Calculated properties

InAl2NAs2 in P3m1 | DFT (PBEsol) | lowest q = 0 optical phonon frequency ν_opt (minus sign if imaginary): 51.94 cm⁻¹
MoP2 in C2/m, on the lattice of NbP2 | DFT (PBEsol) | lowest q = 0 optical phonon frequency ν_opt (minus sign if imaginary): 166.0 cm⁻¹
Ta4Cr3 in P6/mmm | PET-OMat-S (machine-learned potential) | lowest q = 0 optical phonon frequency ν_opt (minus sign if imaginary): 99.06 cm⁻¹
In4P2AsSb in P3m1 | DFT (r2SCAN) | lowest q = 0 optical phonon frequency ν_opt (minus sign if imaginary): 32.10 cm⁻¹ | average κ_L at 300 K: 15.12 W m-1 K-1 | κ_ph(300 K) perpendicular to the c axis: 16.58 W m-1 K-1 | isotropic average of the lattice thermal conductivity tensor at 300 K in the absence of isotopic disorder: 15.17 W m-1 K-1
Li2O in Pnma, -0.8% uniaxial strain along [100] | DFT (PBEsol) | lowest q = 0 optical phonon frequency ν_opt (minus sign if imaginary): 159.2 cm⁻¹ | average κ_L at 300 K: 4.391 W m-1 K-1 | isotropic average of the lattice thermal conductivity tensor at 300 K in the absence of isotopic disorder: 4.414 W m-1 K-1
ZrTiPt2Si2 in P-4m2 | DFT (LDA) | lowest q = 0 optical phonon frequency ν_opt (minus sign if imaginary): 106.8 cm⁻¹
beta-MoGe2 in I4/mmm, -3.6% uniaxial strain along [100], other dimensions held | PET-MAD-S 1.6 (machine-learned potential) | lowest q = 0 optical phonon frequency ν_opt (minus sign if imaginary): 194.1 cm⁻¹
TaNb2SiC4 in P3m1 | PET-OMat-S (machine-learned potential) | lowest q = 0 optical phonon frequency ν_opt (minus sign if imaginary): 53.09 cm⁻¹
Zn3Sc2Os in P4/mmm | DFT (PBEsol) | lowest q = 0 optical phonon frequency ν_opt (minus sign if imaginary): 82.12 cm⁻¹
Ba4SSe3 in Cmmm, -1.2% biaxial strain in the (100) plane | DFT (PBEsol) | lowest q = 0 optical phonon frequency ν_opt (minus sign if imaginary): 51.49 cm⁻¹ | mean clamped-ion dielectric constant: 5.428 | n_∞ (orientational average): 2.330
Pt3Cu2 in R-3m, at 16 GPa | DFT (PBEsol) | lowest q = 0 optical phonon frequency ν_opt (minus sign if imaginary): 53.34 cm⁻¹
Nb2Pd in P4/nmm | HSEsol | lowest q = 0 optical phonon frequency ν_opt (minus sign if imaginary): 64.99 cm⁻¹